Computed values

Compound; Space group; Functional; Result
TiPbF5; C2/c, No. 15; r2SCAN+U; "Bader volume averaged over Pb sites 22.0 Å3; Bader volume averaged over Ti sites 8.2 Å3; Bader volume averaged over F sites 16.7 Å3"
EuSnP2O8; C2/m, No. 12; r²SCAN; theoretical band gap including spin-orbit coupling 0.00 eV